First-principles data

orthorhombic ScLaO3, -1.2% uniaxial strain along [010]; DFT-PBEsol (remark: without LO-TO splitting); ω_max(Γ): 666 cm^-1